First-principles data

An O atom (bonded to 2 In and 2 Zn; 3.80 Å from the defect) at interstitial H (charge -1; as a hydroxyl; nearest metals Zn at 2.3 Å, Zn at 2.5 Å, Zn at 2.6 Å, In at 2.7 Å and Zn at 3.0 Å) in a-In-Zn-O (cation ratio In:Zn = 1:3) was studied in LAK on r2SCAN geometries (remark: such values missed their lab check; a learned potential made the glass; it may ionize in a larger cell; metals trap two of the electrons, and in HSE06 such forms are almost never as stable as charge +1), where its ¹⁷O quadrupolar coupling constant C_Q equals 3.07 MHz.
Within HSE06 on r2SCAN geometries, an O atom (bonded to 2 In and 1 Ga; 2.60 Å from the defect) at an O vacancy holding two H (charge 0; as two H on metals; the missing O was bonded to 2 In and 1 Ga; nearest metals In at 2.0 Å, Ga at 2.0 Å, In at 2.9 Å, Ga at 3.6 Å and Ga at 3.9 Å) in glassy InGaZnO$_4$ (remark: such values missed their lab check; a learned potential made the glass; includes a lasting rearrangement of the glass) is found to have a ¹⁷O quadrupolar coupling constant C_Q of 5.06 MHz.
Within r2SCAN with semicore states, an O atom (bonded to 2 In, 1 Ga and 1 Zn at 2.02 to 2.22 Å) in In-Ga-Zn oxide (amorphous, 2:1:1 metal atomic ratio) (quenched sample no. 4, free of defects) (remark: such values missed their lab check; a learned potential made the glass) is found to have a ¹⁷O quadrupolar coupling constant C_Q of -1.17 MHz.
An O atom (bonded to 2 In, 1 Ga and 1 Zn; 2.70 Å from the defect) at an O vacancy holding two H (charge 0; as two H on metals; the missing O was bonded to 3 In; nearest metals In at 2.0 Å, In at 2.4 Å, In at 2.5 Å, In at 2.6 Å and In at 3.1 Å) in amorphous In-Ga-Zn oxide (In:Ga:Zn = 5:1:6) was studied in HSE06 on r2SCAN geometries (remark: such values missed their lab check; a learned potential made the glass; includes a lasting rearrangement of the glass), where its ¹⁷O quadrupolar coupling constant C_Q equals -2.86 MHz.
Within LAK on r2SCAN geometries, an O atom (bonded to 1 Ga and 2 Zn; 2.99 Å from the defect) (the lower in coupling of 2 such) at an O vacancy holding one H (charge -1; as H on metal; the missing O was bonded to 2 Ga and 2 Zn; nearest metals Zn at 1.9 Å, Ga at 2.1 Å, Ga at 2.1 Å, Zn at 2.2 Å and Zn at 3.2 Å) in a-Ga-Zn-O (cation ratio Ga:Zn = 1:1) (remark: such values missed their lab check; a learned potential made the glass; metals trap two of the electrons, and in HSE06 such forms are almost never as stable as charge +1; the sign means little, as η is near 1) is found to have a ¹⁷O quadrupolar coupling constant C_Q of -4.59 MHz.
Within LAK on r2SCAN geometries, an O atom (bonded to 4 In; 2.90 Å from the defect) at interstitial H (charge -1; as a hydroxyl; nearest metals In at 2.5 Å, In at 2.8 Å, In at 2.8 Å, Ga at 2.8 Å and Zn at 2.9 Å) in In-Ga-Zn oxide (amorphous, 10:1:1 metal atomic ratio) (remark: such values missed their lab check; a learned potential made the glass; it may ionize in a larger cell; metals trap two of the electrons, and in HSE06 such forms are almost never as stable as charge +1; includes a lasting rearrangement of the glass) is found to have a ¹⁷O quadrupolar coupling constant C_Q of -2.48 MHz.
An O atom (bonded to 3 Ga; 3.18 Å from the defect) at interstitial H (charge -1; as H on metal; nearest metals Ga at 1.5 Å, Ga at 3.0 Å, Ga at 3.1 Å, Ga at 3.1 Å and Ga at 3.2 Å) in glassy Ga$_2$O$_3$ was studied in r2SCAN meta-GGA (remark: such values missed their lab check; a learned potential made the glass; usually not the lowest form at this charge), where its ¹⁷O quadrupolar coupling constant C_Q equals 4.59 MHz and its asymmetry parameter η of the electric field gradient tensor equals 0.69.
Within HSE06 on r2SCAN geometries, an O atom (bonded to 1 In and 2 Ga; 3.63 Å from the defect) at interstitial H (charge -1; as H on metal; nearest metals Ga at 1.8 Å, Zn at 1.9 Å, In at 2.0 Å, Ga at 3.3 Å and Zn at 3.7 Å) in In-Ga-Zn oxide (amorphous, 2:2:1 metal atomic ratio) (remark: such values missed their lab check; a learned potential made the glass; usually not the lowest form at this charge) is found to have a ¹⁷O quadrupolar coupling constant C_Q of 3.89 MHz.
An O atom (bonded to 3 In and 1 Zn; 3.34 Å from the defect) at an O vacancy holding one H (charge +1; as H on metal; the missing O was bonded to 3 In and 1 Ga; nearest metals In at 2.0 Å, In at 2.2 Å, In at 2.3 Å, Ga at 2.8 Å and Zn at 3.2 Å) in In-Ga-Zn oxide (amorphous, 3:1:2 metal atomic ratio) was studied in r2SCAN meta-GGA (remark: such values missed their lab check; a learned potential made the glass), where its ¹⁷O quadrupolar coupling constant C_Q equals 4.02 MHz and its asymmetry parameter η of the electric field gradient tensor equals 0.20.
An O atom (bonded to 1 In, 2 Ga and 1 Zn at 1.91 to 2.14 Å) in In-Ga-Zn oxide (amorphous, 4:1:1 metal atomic ratio) (quenched sample no. 4, free of defects) was studied in r2SCAN meta-GGA (remark: such values missed their lab check; a learned potential made the glass), where its ¹⁷O quadrupolar coupling constant C_Q equals 1.75 MHz and its asymmetry parameter η of the electric field gradient tensor equals 0.47.
Within LAK on r2SCAN geometries, an O atom (bonded to 4 Zn; 3.24 Å from the defect) at an O vacancy (charge 0; the missing O was bonded to 1 Ga and 3 Zn; nearest metals Zn at 1.5 Å, Ga at 1.7 Å, Zn at 2.0 Å, Zn at 3.1 Å and Zn at 3.2 Å) in a-Ga-Zn-O (cation ratio Ga:Zn = 1:2) (remark: such values missed their lab check; a learned potential made the glass) is found to have a ¹⁷O quadrupolar coupling constant C_Q of 1.73 MHz.
Within LAK on r2SCAN geometries, an O atom (bonded to 3 In; 3.38 Å from the defect) at an O vacancy holding one H (charge -1; as H on metal; the missing O was bonded to 1 Ga and 2 Zn; nearest metals In at 1.6 Å, In at 1.8 Å, Zn at 1.9 Å, Zn at 3.5 Å and In at 3.6 Å) in In-Ga-Zn oxide (amorphous, 5:1:3 metal atomic ratio) (remark: such values missed their lab check; a learned potential made the glass; it may ionize in a larger cell; metals trap two of the electrons, and in HSE06 such forms are almost never as stable as charge +1) is found to have a ¹⁷O quadrupolar coupling constant C_Q of 3.80 MHz.
Within r2SCAN meta-GGA, an O atom (bonded to 2 In and 1 Ga; 3.22 Å from the defect) at an O vacancy holding one H (charge -1; as H on metal; the missing O was bonded to 1 In, 1 Ga and 2 Zn; nearest metals Zn at 1.9 Å, Zn at 1.9 Å, In at 2.5 Å, Ga at 2.9 Å and In at 3.4 Å) in In-Ga-Zn oxide (amorphous, 1:1:2 metal atomic ratio) (remark: such values missed their lab check; a learned potential made the glass; it may ionize in a larger cell; metals trap two of the electrons, and in HSE06 such forms are almost never as stable as charge +1; includes a lasting rearrangement of the glass) is found to have a ¹⁷O quadrupolar coupling constant C_Q of 4.91 MHz and an asymmetry parameter η of the electric field gradient tensor of 0.43.
Within LAK on r2SCAN geometries, an O atom (bonded to 2 In, 1 Ga and 1 Zn; 2.61 Å from the defect) at an O vacancy holding one H (charge -1; as H on metal; the missing O was bonded to 1 In, 1 Ga and 1 Zn; nearest metals Ga at 1.4 Å, In at 1.8 Å, Zn at 2.2 Å, In at 3.2 Å and Zn at 3.3 Å) in In-Ga-Zn oxide (amorphous, 4:2:3 metal atomic ratio) (remark: such values missed their lab check; a learned potential made the glass; it may ionize in a larger cell; metals trap two of the electrons, and in HSE06 such forms are almost never as stable as charge +1) is found to have a ¹⁷O quadrupolar coupling constant C_Q of 2.12 MHz.
Within HSE06 on r2SCAN geometries, an O atom (bonded to 3 In; 3.28 Å from the defect) at interstitial H (charge +1; as a hydroxyl; nearest metals In at 2.6 Å, In at 2.7 Å, In at 2.7 Å, In at 2.8 Å and In at 3.0 Å) in amorphous In-Zn oxide (In:Zn = 5:1) (remark: such values missed their lab check; a learned potential made the glass) is found to have a ¹⁷O quadrupolar coupling constant C_Q of 5.94 MHz.